Relaxed structures from a DFT study of B at the coincidence interface of Cu(111) with Ta-terminated WC-type TaN(0001)

They can include metastable forms and reference structures, such as a clean host or a free molecule. Learned potentials proposed many of the starting structures, and made any amorphous part.

A periodic cell (Cu84N27Ta36), relaxed in r2SCAN with the first 30 atoms held:
147
Lattice="7.5849 4.3791 0 -7.5849 4.3791 0 0 0 25.7241" pbc="T T T"
N 2.486 1.462 21.23
N -0.05 2.927 21.23
N 5.007 2.927 21.23
N -2.579 4.377 21.23
N 2.478 4.377 21.23
N 7.535 4.377 21.23
N -0.042 5.841 21.23
N 5.015 5.841 21.23
N 2.478 7.306 21.23
Ta -0.865 1.463 22.699
Ta -3.431 2.9 22.699
Ta 1.626 2.899 22.699
Ta -5.96 4.403 22.699
Ta -0.904 4.404 22.699
Ta 4.153 4.404 22.699
Ta -3.393 5.842 22.699
Ta 1.664 5.842 22.699
Ta -0.902 7.279 22.699
Cu -1.906 1.466 25.014
Cu 0.795 1.462 24.975
Cu -5.442 3.501 25.014
Cu -0.385 3.5 25.014
Cu 4.672 3.501 25.014
Cu -2.908 3.8 25.014
Cu 2.149 3.8 25.014
Cu -4.434 5.844 25.014
Cu -1.733 5.841 24.975
Cu 0.622 5.845 25.014
Cu 3.324 5.841 24.975
Cu -0.38 8.179 25.014
Cu -0.485 0.769 1.366
Cu -4.222 2.914 1.366
Cu -1.734 2.921 1.359
Cu 0.834 2.914 1.366
Cu 3.323 2.921 1.359
Cu -5.552 5.079 1.367
Cu -3.013 5.148 1.366
Cu -0.495 5.079 1.367
Cu 2.044 5.148 1.366
Cu 4.561 5.079 1.367
Cu -1.694 7.293 1.366
Cu 0.794 7.3 1.359
Cu -2.995 2.183 3.431
Cu -0.468 2.197 3.431
Cu 2.062 2.183 3.431
Cu -6.801 4.377 3.432
Cu -4.265 4.38 3.425
Cu -1.744 4.377 3.432
Cu 0.792 4.38 3.425
Cu 3.312 4.377 3.432
Cu 5.849 4.38 3.425
Cu -2.996 6.576 3.431
Cu -0.467 6.562 3.431
Cu 2.061 6.576 3.431
Cu -1.733 1.458 5.493
Cu 0.794 1.458 5.494
Cu -3.003 3.648 5.493
Cu 2.053 3.648 5.494
Cu -5.527 3.651 5.494
Cu -0.471 3.651 5.494
Cu 4.586 3.651 5.494
Cu -4.261 5.838 5.493
Cu -1.735 5.837 5.494
Cu 0.796 5.838 5.493
Cu 3.322 5.837 5.494
Cu -0.475 8.027 5.494
Cu -1.734 2.92 7.547
Cu 3.322 2.92 7.547
Cu 0.794 7.299 7.547
Cu -0.467 0.724 7.559
Cu -4.269 2.918 7.559
Cu 0.787 2.918 7.559
Cu -5.522 5.114 7.56
Cu -2.995 5.103 7.559
Cu -0.465 5.114 7.56
Cu 2.061 5.103 7.559
Cu 4.591 5.114 7.56
Cu -1.741 7.297 7.559
Cu -3.012 2.226 9.623
Cu -0.497 2.158 9.623
Cu 2.045 2.226 9.623
Cu -6.753 4.37 9.623
Cu -4.263 4.377 9.631
Cu -1.696 4.37 9.623
Cu 0.794 4.377 9.631
Cu 3.36 4.37 9.623
Cu 5.85 4.377 9.631
Cu -3.025 6.537 9.623
Cu 2.032 6.537 9.623
Cu -0.484 6.605 9.624
Cu -0.39 0.572 11.705
Cu -4.438 2.916 11.704
Cu -1.737 2.917 11.744
Cu 0.618 2.916 11.704
Cu 3.32 2.916 11.744
Cu -2.918 4.952 11.705
Cu 2.138 4.952 11.705
Cu -5.439 5.253 11.7
Cu -0.382 5.253 11.7
Cu 4.675 5.253 11.7
Cu -1.91 7.295 11.704
Cu 0.792 7.295 11.744
Ta -0.902 1.485 14.016
Ta -3.392 2.923 14.016
Ta 1.665 2.923 14.016
Ta -5.958 4.358 14.016
Ta -0.901 4.358 14.016
Ta 4.155 4.358 14.016
Ta -3.43 5.864 14.016
Ta 1.627 5.864 14.016
Ta -0.863 7.302 14.016
N 2.479 1.458 15.485
N -0.041 2.922 15.485
N 5.016 2.922 15.485
N -2.578 4.387 15.485
N 2.479 4.387 15.485
N 7.536 4.387 15.485
N -0.049 5.837 15.485
N 5.008 5.837 15.485
N 2.487 7.301 15.485
Ta -0.889 1.461 16.91
Ta -3.418 2.922 16.91
Ta 1.639 2.921 16.91
Ta -5.946 4.382 16.91
Ta -0.889 4.382 16.91
Ta 4.168 4.382 16.91
Ta -3.418 5.841 16.91
Ta 1.639 5.841 16.91
Ta -0.89 7.301 16.91
N 2.481 1.462 18.358
N -0.047 2.922 18.357
N 5.01 2.922 18.358
N -2.575 4.382 18.357
N 2.481 4.381 18.357
N 7.538 4.381 18.357
N -0.047 5.841 18.358
N 5.01 5.841 18.358
N 2.481 7.301 18.357
Ta -0.89 1.462 19.805
Ta -3.418 2.922 19.805
Ta 1.639 2.922 19.805
Ta -5.946 4.381 19.805
Ta -0.89 4.381 19.805
Ta 4.167 4.381 19.805
Ta -3.419 5.841 19.805
Ta 1.638 5.841 19.805
Ta -0.89 7.301 19.805

A periodic cell (BCu83N27Ta36), relaxed in r2SCAN with the first 30 atoms held:
147
Lattice="7.5849 4.3791 0 -7.5849 4.3791 0 0 0 25.7241" pbc="T T T"
N 2.486 1.462 21.23
N -0.05 2.927 21.23
N 5.007 2.927 21.23
N -2.579 4.377 21.23
N 2.478 4.377 21.23
N 7.535 4.377 21.23
N -0.042 5.841 21.23
N 5.015 5.841 21.23
N 2.478 7.306 21.23
Ta -0.865 1.463 22.699
Ta -3.431 2.9 22.699
Ta 1.626 2.899 22.699
Ta -5.96 4.403 22.699
Ta -0.904 4.404 22.699
Ta 4.153 4.404 22.699
Ta -3.393 5.842 22.699
Ta 1.664 5.842 22.699
Ta -0.902 7.279 22.699
Cu -1.906 1.466 25.014
Cu 0.795 1.462 24.975
Cu -5.442 3.501 25.014
Cu -0.385 3.5 25.014
Cu 4.672 3.501 25.014
Cu -2.908 3.8 25.014
Cu 2.149 3.8 25.014
Cu -4.434 5.844 25.014
Cu -1.733 5.841 24.975
Cu 0.622 5.845 25.014
Cu 3.324 5.841 24.975
Cu -0.38 8.179 25.014
Cu -0.481 0.767 1.373
Cu -4.221 2.914 1.374
Cu -1.731 2.92 1.367
Cu 0.835 2.913 1.372
Cu 3.325 2.921 1.366
Cu -5.549 5.078 1.375
Cu -3.011 5.147 1.374
Cu -0.493 5.08 1.373
Cu 2.047 5.147 1.372
Cu 4.564 5.08 1.373
Cu -1.694 7.292 1.372
Cu 0.796 7.299 1.367
Cu -2.988 2.184 3.448
Cu -0.459 2.193 3.444
Cu 2.067 2.182 3.445
Cu -6.795 4.374 3.448
Cu -4.259 4.38 3.441
Cu -1.74 4.377 3.445
Cu 0.797 4.38 3.432
Cu 3.319 4.38 3.444
Cu 5.854 4.38 3.434
Cu -2.992 6.576 3.447
Cu -0.466 6.561 3.444
Cu 2.067 6.576 3.444
Cu 0.808 1.449 5.52
Cu -1.716 1.454 5.511
Cu -2.997 3.645 5.519
Cu -0.462 3.648 5.503
Cu 2.062 3.65 5.503
Cu -5.522 3.652 5.519
Cu 4.591 3.66 5.512
Cu -4.252 5.837 5.518
Cu -1.739 5.833 5.52
Cu 0.799 5.837 5.501
Cu 3.331 5.847 5.52
Cu -0.476 8.019 5.512
Cu -0.436 0.698 7.592
Cu -4.28 2.95 7.608
Cu -1.715 2.906 7.567
Cu 0.797 2.911 7.566
Cu 3.332 2.933 7.567
Cu -5.478 5.111 7.608
Cu -3.007 5.069 7.607
Cu -0.465 5.113 7.566
Cu 2.072 5.106 7.566
Cu 4.606 5.143 7.591
Cu -1.765 7.287 7.592
Cu 0.786 7.29 7.567
Cu -0.487 2.13 9.629
Cu 2.04 2.218 9.621
Cu -1.685 4.382 9.62
Cu 0.802 4.375 9.624
Cu 3.392 4.383 9.627
Cu 5.858 4.375 9.646
Cu 2.051 6.527 9.623
Cu -0.499 6.615 9.628
Cu -3.09 2.352 9.656
Cu -6.589 4.378 9.657
Cu -3.084 6.397 9.658
B -4.257 4.379 9.834
Cu -1.914 1.466 11.689
Cu -5.372 3.486 11.669
Cu -0.398 3.521 11.686
Cu 4.676 3.48 11.693
Cu 2.142 3.761 11.682
Cu -2.93 3.852 11.664
Cu -4.468 5.78 11.663
Cu 0.66 5.837 11.682
Cu -0.36 8.178 11.689
Cu 0.763 1.483 11.759
Cu 3.322 5.79 11.758
Cu -1.687 5.853 11.758
Ta -0.866 1.46 14.012
Ta -3.427 2.901 14.002
Ta 1.627 2.898 14.01
Ta -5.962 4.398 14.003
Ta -0.905 4.402 14.011
Ta 4.156 4.403 14.013
Ta -3.396 5.845 14.002
Ta 1.664 5.843 14.009
Ta -0.904 7.28 14.012
N 2.486 1.46 15.476
N -0.05 2.926 15.48
N 5.006 2.926 15.48
N -2.58 4.378 15.476
N 2.478 4.378 15.48
N 7.535 4.377 15.48
N -0.044 5.841 15.48
N 5.014 5.842 15.48
N 2.479 7.306 15.476
Ta -0.891 1.462 16.906
Ta -3.419 2.922 16.904
Ta 1.638 2.922 16.905
Ta -5.946 4.381 16.903
Ta -0.89 4.381 16.905
Ta 4.166 4.381 16.906
Ta -3.42 5.841 16.903
Ta 1.638 5.841 16.905
Ta -0.89 7.301 16.906
N 2.481 1.462 18.353
N -0.048 2.922 18.355
N 5.009 2.922 18.354
N -2.577 4.381 18.353
N 2.48 4.381 18.355
N 7.537 4.381 18.354
N -0.047 5.841 18.355
N 5.009 5.842 18.354
N 2.481 7.301 18.353
Ta -0.891 1.462 19.803
Ta -3.418 2.922 19.803
Ta 1.638 2.922 19.803
Ta -5.946 4.381 19.803
Ta -0.89 4.381 19.803
Ta 4.167 4.381 19.804
Ta -3.419 5.841 19.803
Ta 1.638 5.841 19.803
Ta -0.89 7.301 19.803

A slab (Cu83N27Ta36), relaxed in r2SCAN with the first 30 atoms held:
146
Lattice="7.5849 4.3791 0 -7.5849 4.3791 0 0 0 36.35" pbc="T T F"
N 2.486 1.462 13.709
N -0.051 2.927 13.709
N 5.006 2.927 13.709
N -2.579 4.377 13.709
N 2.478 4.377 13.709
N 7.534 4.377 13.709
N -0.042 5.842 13.709
N 5.014 5.841 13.709
N 2.478 7.306 13.709
Ta -0.865 1.463 15.178
Ta -3.431 2.899 15.178
Ta 1.626 2.9 15.178
Ta -5.961 4.404 15.178
Ta -0.904 4.404 15.178
Ta 4.153 4.404 15.178
Ta -3.393 5.842 15.178
Ta 1.663 5.842 15.178
Ta -0.903 7.279 15.178
Cu -1.906 1.466 17.493
Cu 0.795 1.462 17.453
Cu -5.442 3.5 17.493
Cu -0.385 3.501 17.493
Cu 4.671 3.5 17.493
Cu -2.908 3.8 17.493
Cu 2.148 3.8 17.493
Cu -4.435 5.845 17.493
Cu -1.733 5.842 17.453
Cu 0.622 5.845 17.493
Cu 3.323 5.841 17.453
Cu -0.38 8.179 17.493
Ta -0.89 1.462 6.5
Ta -3.419 2.922 6.5
Ta 1.638 2.922 6.5
Ta -5.947 4.382 6.5
Ta -0.89 4.381 6.5
Ta 4.166 4.382 6.5
Ta -3.419 5.841 6.5
Ta 1.638 5.841 6.499
Ta -0.89 7.301 6.5
N 2.481 1.462 7.971
N -0.048 2.922 7.971
N 5.009 2.922 7.971
N -2.576 4.382 7.971
N 2.481 4.382 7.971
N 7.537 4.382 7.971
N -0.047 5.841 7.971
N 5.009 5.842 7.971
N 2.481 7.301 7.971
Ta -0.89 1.462 9.386
Ta -3.419 2.922 9.386
Ta 1.638 2.922 9.386
Ta -5.947 4.382 9.386
Ta -0.89 4.382 9.386
Ta 4.166 4.382 9.386
Ta -3.419 5.841 9.386
Ta 1.638 5.841 9.386
Ta -0.89 7.301 9.386
N 2.481 1.462 10.837
N -0.048 2.922 10.837
N 5.009 2.922 10.837
N -2.576 4.381 10.837
N 2.481 4.381 10.837
N 7.537 4.381 10.837
N -0.047 5.841 10.837
N 5.009 5.841 10.837
N 2.481 7.301 10.837
Ta -0.891 1.462 12.284
Ta -3.418 2.922 12.284
Ta 1.638 2.922 12.284
Ta -5.947 4.381 12.284
Ta -0.89 4.381 12.284
Ta 4.167 4.381 12.284
Ta -3.419 5.841 12.284
Ta 1.637 5.841 12.284
Ta -0.89 7.301 12.284
Cu -0.481 0.769 19.57
Cu -4.221 2.916 19.574
Cu -1.733 2.922 19.564
Cu 0.837 2.915 19.57
Cu 3.325 2.922 19.564
Cu -5.549 5.081 19.575
Cu -3.011 5.148 19.574
Cu -0.494 5.08 19.57
Cu 4.564 5.082 19.571
Cu 2.046 5.15 19.57
Cu -1.694 7.294 19.57
Cu 0.796 7.301 19.563
Cu -2.991 2.186 21.641
Cu -0.463 2.198 21.634
Cu 2.066 2.186 21.641
Cu -6.797 4.378 21.642
Cu -4.261 4.382 21.64
Cu -1.741 4.378 21.641
Cu 0.795 4.382 21.629
Cu 3.315 4.381 21.634
Cu 5.852 4.381 21.629
Cu -2.994 6.578 21.641
Cu -0.465 6.563 21.635
Cu 2.062 6.579 21.641
Cu -1.724 1.461 23.699
Cu 0.801 1.461 23.699
Cu -0.462 3.649 23.701
Cu -5.523 3.653 23.711
Cu -2.996 3.651 23.71
Cu 2.063 3.656 23.7
Cu 4.589 3.659 23.701
Cu -4.258 5.841 23.709
Cu -1.734 5.839 23.699
Cu 0.794 5.84 23.7
Cu 3.326 5.844 23.699
Cu -0.472 8.026 23.701
Cu -0.454 0.729 25.763
Cu -4.256 2.941 25.783
Cu -1.731 2.925 25.764
Cu 0.809 2.918 25.763
Cu 3.33 2.919 25.764
Cu -5.505 5.104 25.782
Cu -3.006 5.105 25.781
Cu -0.472 5.109 25.763
Cu 2.066 5.123 25.763
Cu 4.593 5.123 25.763
Cu -1.735 7.297 25.764
Cu 0.805 7.304 25.765
Cu -3.003 2.216 27.811
Cu -0.461 2.195 27.813
Cu 2.079 2.172 27.811
Cu -6.756 4.383 27.812
Cu -1.752 4.383 27.811
Cu 0.803 4.385 27.81
Cu 3.332 4.383 27.813
Cu 5.859 4.384 27.81
Cu -3.003 6.55 27.811
Cu -0.462 6.573 27.814
Cu 2.08 6.595 27.813
Cu -1.735 1.466 29.841
Cu 0.807 1.459 29.84
Cu 2.063 3.644 29.841
Cu 4.595 3.643 29.842
Cu -5.498 3.665 29.815
Cu -3.015 3.665 29.811
Cu -0.471 3.659 29.842
Cu -4.256 5.815 29.811
Cu -1.734 5.838 29.841
Cu 0.809 5.846 29.843
Cu 3.329 5.849 29.84
Cu -0.456 8.037 29.843

A slab (BCu84N27Ta36), relaxed in r2SCAN with the first 30 atoms held:
148
Lattice="7.5849 4.3791 0 -7.5849 4.3791 0 0 0 36.35" pbc="T T F"
N 2.486 1.462 13.709
N -0.051 2.927 13.709
N 5.006 2.927 13.709
N -2.579 4.377 13.709
N 2.478 4.377 13.709
N 7.534 4.377 13.709
N -0.042 5.842 13.709
N 5.014 5.842 13.709
N 2.478 7.306 13.709
Ta -0.865 1.463 15.178
Ta -3.431 2.9 15.178
Ta 1.625 2.899 15.178
Ta -5.961 4.404 15.178
Ta -0.904 4.404 15.178
Ta 4.153 4.404 15.178
Ta -3.393 5.842 15.178
Ta 1.663 5.842 15.178
Ta -0.903 7.279 15.178
Cu -1.906 1.466 17.493
Cu 0.795 1.462 17.453
Cu -5.442 3.501 17.493
Cu -0.385 3.501 17.493
Cu 4.671 3.501 17.493
Cu -2.908 3.8 17.493
Cu 2.148 3.8 17.493
Cu -4.435 5.845 17.493
Cu -1.733 5.841 17.453
Cu 0.622 5.845 17.493
Cu 3.323 5.841 17.453
Cu -0.38 8.179 17.493
B 0.795 4.382 5.145
Ta -0.91 1.429 6.503
Ta -3.421 2.926 6.51
Ta 1.661 2.882 6.473
Ta -5.942 4.382 6.51
Ta -0.937 4.382 6.473
Ta 4.205 4.382 6.503
Ta -3.421 5.837 6.51
Ta 1.661 5.882 6.473
Ta -0.91 7.335 6.503
N -0.05 2.918 7.948
N 2.485 4.382 7.948
N -0.05 5.846 7.948
N 2.493 1.441 7.972
N -5.092 2.944 7.972
N 5.01 2.924 7.972
N -2.601 4.382 7.972
N 7.535 4.382 7.972
N 5.01 5.84 7.972
Ta -0.888 1.466 9.39
Ta -3.417 2.92 9.394
Ta 1.637 2.924 9.378
Ta -5.95 4.382 9.394
Ta -0.889 4.382 9.378
Ta 4.162 4.382 9.39
Ta -3.418 5.844 9.394
Ta 1.637 5.84 9.378
Ta -0.888 7.298 9.39
N 2.48 1.464 10.835
N -0.046 2.925 10.831
N 5.009 2.923 10.838
N -2.575 4.382 10.834
N 2.478 4.381 10.831
N 7.536 4.381 10.838
N -0.046 5.839 10.831
N 5.01 5.84 10.838
N 2.48 7.3 10.835
Ta -0.891 1.462 12.285
Ta -3.418 2.922 12.286
Ta 1.638 2.923 12.282
Ta -5.947 4.381 12.286
Ta -0.89 4.381 12.282
Ta 4.166 4.381 12.285
Ta -3.419 5.841 12.286
Ta 1.637 5.841 12.282
Ta -0.89 7.301 12.285
Cu -0.484 0.768 19.571
Cu -4.222 2.913 19.571
Cu -1.734 2.92 19.564
Cu 0.834 2.913 19.571
Cu 3.323 2.92 19.564
Cu -5.551 5.078 19.571
Cu -3.013 5.147 19.571
Cu -0.494 5.078 19.571
Cu 2.044 5.147 19.571
Cu 4.562 5.078 19.571
Cu -1.694 7.293 19.571
Cu 0.794 7.299 19.564
Cu -2.995 2.181 21.637
Cu -0.468 2.195 21.637
Cu 2.062 2.181 21.637
Cu -6.8 4.375 21.638
Cu -4.264 4.378 21.633
Cu -1.744 4.375 21.638
Cu 0.792 4.378 21.633
Cu 3.313 4.375 21.637
Cu 5.849 4.378 21.633
Cu -2.996 6.574 21.637
Cu -0.466 6.56 21.637
Cu 2.061 6.574 21.637
Cu -1.735 1.455 23.701
Cu 0.792 1.456 23.7
Cu -5.529 3.647 23.702
Cu -3.002 3.645 23.702
Cu -0.472 3.647 23.702
Cu 2.055 3.645 23.702
Cu 4.584 3.647 23.702
Cu -4.263 5.834 23.701
Cu -1.736 5.835 23.7
Cu 0.793 5.834 23.701
Cu 3.32 5.835 23.7
Cu -0.474 8.024 23.702
Cu -0.472 0.725 25.767
Cu -4.265 2.915 25.767
Cu -1.736 2.914 25.766
Cu 0.792 2.915 25.767
Cu 3.321 2.914 25.766
Cu -5.529 5.104 25.767
Cu -3 5.104 25.767
Cu -0.472 5.104 25.767
Cu 2.057 5.104 25.767
Cu 4.584 5.104 25.767
Cu -1.736 7.294 25.767
Cu 0.792 7.294 25.766
Cu -2.998 2.185 27.826
Cu -0.469 2.185 27.826
Cu 2.058 2.185 27.826
Cu -6.79 4.374 27.826
Cu -4.262 4.375 27.826
Cu -1.734 4.374 27.826
Cu 0.794 4.375 27.826
Cu 3.323 4.374 27.826
Cu 5.851 4.375 27.825
Cu -2.998 6.564 27.826
Cu -0.47 6.564 27.826
Cu 2.059 6.564 27.826
Cu -1.735 1.454 29.867
Cu 0.793 1.454 29.868
Cu -5.527 3.643 29.867
Cu -3 3.643 29.867
Cu -0.471 3.644 29.867
Cu 2.057 3.643 29.867
Cu 4.586 3.643 29.867
Cu -4.263 5.833 29.867
Cu -1.735 5.833 29.868
Cu 0.793 5.833 29.867
Cu 3.322 5.833 29.868
Cu -0.472 8.023 29.867

A slab (BCu84N27Ta36), relaxed in r2SCAN with the first 30 atoms held:
148
Lattice="7.5849 4.3791 0 -7.5849 4.3791 0 0 0 36.35" pbc="T T F"
N 2.486 1.462 13.709
N -0.051 2.927 13.709
N 5.006 2.927 13.709
N -2.579 4.377 13.709
N 2.478 4.377 13.709
N 7.534 4.377 13.709
N -0.042 5.842 13.709
N 5.014 5.842 13.709
N 2.478 7.306 13.709
Ta -0.865 1.463 15.178
Ta -3.431 2.9 15.178
Ta 1.625 2.899 15.178
Ta -5.961 4.404 15.178
Ta -0.904 4.404 15.178
Ta 4.153 4.404 15.178
Ta -3.393 5.842 15.178
Ta 1.663 5.842 15.178
Ta -0.903 7.279 15.178
Cu -1.906 1.466 17.493
Cu 0.795 1.462 17.453
Cu -5.442 3.501 17.493
Cu -0.385 3.501 17.493
Cu 4.671 3.501 17.493
Cu -2.908 3.8 17.493
Cu 2.148 3.8 17.493
Cu -4.435 5.845 17.493
Cu -1.733 5.841 17.453
Cu 0.622 5.845 17.493
Cu 3.323 5.841 17.453
Cu -0.38 8.179 17.493
B 7.537 4.382 5.081
Ta -0.905 1.487 6.453
Ta -3.419 2.921 6.513
Ta 1.637 2.921 6.504
Ta -5.919 4.382 6.453
Ta -0.889 4.381 6.513
Ta 4.167 4.382 6.504
Ta -3.42 5.844 6.513
Ta 1.637 5.842 6.503
Ta -0.905 7.277 6.453
N 2.489 1.479 7.978
N -0.038 2.938 7.978
N 4.99 2.923 7.978
N -2.576 4.382 7.979
N 2.48 4.382 7.954
N 7.537 4.382 7.962
N -0.038 5.826 7.978
N 4.99 5.841 7.978
N 2.489 7.285 7.978
Ta -0.89 1.461 9.375
Ta -3.42 2.921 9.394
Ta 1.638 2.922 9.388
Ta -5.949 4.382 9.375
Ta -0.889 4.382 9.394
Ta 4.166 4.382 9.388
Ta -3.42 5.843 9.394
Ta 1.638 5.841 9.388
Ta -0.89 7.303 9.375
N 2.479 1.461 10.838
N -0.048 2.92 10.838
N 5.011 2.923 10.838
N -2.576 4.382 10.845
N 2.48 4.381 10.839
N 7.537 4.381 10.83
N -0.048 5.844 10.838
N 5.011 5.84 10.838
N 2.478 7.303 10.838
Ta -0.891 1.462 12.28
Ta -3.419 2.922 12.285
Ta 1.638 2.922 12.284
Ta -5.947 4.381 12.28
Ta -0.89 4.381 12.285
Ta 4.167 4.381 12.284
Ta -3.419 5.841 12.285
Ta 1.637 5.842 12.284
Ta -0.89 7.302 12.28
Cu -0.481 0.771 19.572
Cu -4.22 2.917 19.572
Cu -1.731 2.923 19.565
Cu 0.837 2.917 19.572
Cu 3.325 2.923 19.565
Cu -5.548 5.082 19.573
Cu -3.009 5.15 19.572
Cu -0.491 5.082 19.573
Cu 2.047 5.15 19.572
Cu 4.566 5.082 19.573
Cu -1.692 7.296 19.572
Cu 0.797 7.302 19.565
Cu -2.989 2.188 21.639
Cu -0.462 2.201 21.639
Cu 2.068 2.188 21.639
Cu -6.794 4.381 21.639
Cu -4.258 4.384 21.635
Cu -1.738 4.381 21.639
Cu 0.798 4.384 21.635
Cu 3.319 4.381 21.639
Cu 5.855 4.384 21.635
Cu -2.99 6.58 21.639
Cu -0.461 6.567 21.639
Cu 2.066 6.58 21.639
Cu -1.727 1.464 23.704
Cu 0.8 1.465 23.703
Cu -5.52 3.656 23.705
Cu -2.993 3.654 23.704
Cu -0.464 3.656 23.705
Cu 2.063 3.654 23.704
Cu 4.593 3.656 23.705
Cu -4.255 5.843 23.704
Cu -1.728 5.844 23.703
Cu 0.802 5.843 23.704
Cu 3.329 5.844 23.703
Cu -0.465 8.033 23.704
Cu -0.461 0.736 25.77
Cu -4.254 2.926 25.77
Cu -1.725 2.926 25.769
Cu 0.803 2.926 25.77
Cu 3.331 2.926 25.769
Cu -5.518 5.116 25.77
Cu -2.989 5.116 25.77
Cu -0.461 5.116 25.77
Cu 2.067 5.115 25.77
Cu 4.595 5.116 25.77
Cu -1.725 7.305 25.77
Cu 0.803 7.305 25.769
Cu -2.985 2.198 27.83
Cu -0.456 2.198 27.83
Cu 2.071 2.198 27.83
Cu -6.777 4.388 27.829
Cu -4.249 4.388 27.829
Cu -1.721 4.388 27.829
Cu 0.807 4.388 27.829
Cu 3.336 4.388 27.829
Cu 5.864 4.388 27.829
Cu -2.985 6.577 27.83
Cu -0.457 6.578 27.83
Cu 2.072 6.577 27.83
Cu -1.721 1.469 29.87
Cu 0.808 1.468 29.871
Cu -5.513 3.658 29.87
Cu -2.985 3.658 29.87
Cu -0.457 3.658 29.87
Cu 2.071 3.658 29.87
Cu 4.6 3.658 29.87
Cu -4.249 5.848 29.87
Cu -1.721 5.847 29.871
Cu 0.808 5.848 29.87
Cu 3.336 5.847 29.871
Cu -0.457 8.037 29.87

A slab (BCu83N27Ta36), relaxed in r2SCAN with the first 30 atoms held:
147
Lattice="7.5849 4.3791 0 -7.5849 4.3791 0 0 0 36.35" pbc="T T F"
N 2.486 1.462 13.709
N -0.051 2.927 13.709
N 5.006 2.927 13.709
N -2.579 4.377 13.709
N 2.478 4.377 13.709
N 7.534 4.377 13.709
N -0.042 5.842 13.709
N 5.014 5.842 13.709
N 2.478 7.306 13.709
Ta -0.865 1.463 15.178
Ta -3.431 2.9 15.178
Ta 1.625 2.899 15.178
Ta -5.961 4.404 15.178
Ta -0.904 4.404 15.178
Ta 4.153 4.404 15.178
Ta -3.393 5.842 15.178
Ta 1.663 5.842 15.178
Ta -0.903 7.279 15.178
Cu -1.906 1.466 17.493
Cu 0.795 1.462 17.453
Cu -5.442 3.501 17.493
Cu -0.385 3.501 17.493
Cu 4.671 3.501 17.493
Cu -2.908 3.8 17.493
Cu 2.148 3.8 17.493
Cu -4.435 5.845 17.493
Cu -1.733 5.841 17.453
Cu 0.622 5.845 17.493
Cu 3.323 5.841 17.453
Cu -0.38 8.179 17.493
Ta -0.89 1.462 6.5
Ta -3.419 2.922 6.5
Ta 1.638 2.922 6.5
Ta -5.947 4.382 6.5
Ta -0.89 4.382 6.5
Ta 4.166 4.382 6.5
Ta -3.419 5.841 6.5
Ta 1.638 5.842 6.5
Ta -0.89 7.301 6.5
N 2.481 1.462 7.971
N -0.048 2.922 7.971
N 5.009 2.922 7.971
N -2.576 4.382 7.971
N 2.48 4.382 7.971
N 7.537 4.382 7.971
N -0.048 5.842 7.971
N 5.009 5.842 7.971
N 2.48 7.301 7.971
Ta -0.891 1.462 9.386
Ta -3.419 2.922 9.386
Ta 1.638 2.922 9.386
Ta -5.947 4.382 9.386
Ta -0.89 4.382 9.386
Ta 4.166 4.382 9.386
Ta -3.419 5.841 9.386
Ta 1.638 5.841 9.386
Ta -0.89 7.301 9.386
N 2.481 1.462 10.837
N -0.048 2.922 10.837
N 5.009 2.922 10.837
N -2.576 4.382 10.837
N 2.48 4.381 10.837
N 7.537 4.382 10.837
N -0.047 5.842 10.837
N 5.009 5.841 10.837
N 2.48 7.301 10.837
Ta -0.891 1.462 12.284
Ta -3.419 2.922 12.284
Ta 1.638 2.922 12.284
Ta -5.947 4.381 12.284
Ta -0.89 4.381 12.284
Ta 4.166 4.381 12.284
Ta -3.419 5.841 12.284
Ta 1.638 5.841 12.284
Ta -0.89 7.301 12.284
Cu -0.482 0.774 19.57
Cu -4.222 2.918 19.571
Cu -1.732 2.924 19.564
Cu 0.836 2.92 19.572
Cu 3.325 2.924 19.564
Cu -5.549 5.082 19.571
Cu -0.493 5.083 19.574
Cu 4.564 5.082 19.571
Cu -3.01 5.151 19.57
Cu 2.045 5.15 19.571
Cu -1.691 7.297 19.571
Cu 0.797 7.303 19.564
Cu -2.993 2.188 21.635
Cu -0.464 2.207 21.637
Cu 2.066 2.189 21.635
Cu -6.796 4.386 21.636
Cu -4.261 4.384 21.63
Cu -1.741 4.383 21.641
Cu 0.793 4.388 21.637
Cu 3.317 4.384 21.635
Cu 5.855 4.388 21.63
Cu -2.989 6.58 21.634
Cu -0.463 6.57 21.64
Cu 2.061 6.58 21.637
Cu -1.726 1.473 23.696
Cu 0.799 1.473 23.699
Cu -5.525 3.656 23.697
Cu -2.998 3.653 23.703
Cu -0.469 3.666 23.715
Cu 2.059 3.66 23.696
Cu 4.597 3.66 23.692
Cu -4.253 5.842 23.691
Cu -1.726 5.846 23.709
Cu 0.794 5.848 23.713
Cu 3.323 5.846 23.699
Cu -0.464 8.041 23.702
Cu 3.332 2.923 25.728
Cu -0.468 0.747 25.767
Cu -4.268 2.925 25.768
Cu -1.74 2.93 25.774
Cu 0.79 2.938 25.772
Cu -5.526 5.114 25.753
Cu -2.992 5.109 25.764
Cu -0.457 5.112 25.814
Cu 2.05 5.118 25.771
Cu 4.592 5.122 25.753
Cu -1.723 7.31 25.764
Cu 0.79 7.313 25.774
Cu -3.025 2.195 27.834
Cu -0.493 2.214 27.824
Cu 2.078 2.206 27.776
Cu -6.796 4.422 27.833
Cu -4.264 4.398 27.828
Cu -1.724 4.388 27.848
Cu 3.33 4.378 27.776
Cu 5.846 4.393 27.827
Cu -2.975 6.569 27.793
Cu -0.462 6.578 27.847
Cu 2.038 6.6 27.824
Cu 0.873 4.352 27.97
B 2.353 3.492 29.468
Cu 0.842 1.64 29.835
Cu 3.204 5.737 29.835
Cu -1.76 1.486 29.86
Cu -5.546 3.686 29.862
Cu -3.048 3.657 29.87
Cu -0.519 3.698 29.897
Cu 4.505 3.666 29.853
Cu -4.301 5.925 29.856
Cu -1.771 5.878 29.877
Cu 0.742 5.887 29.898
Cu -0.487 8.093 29.869
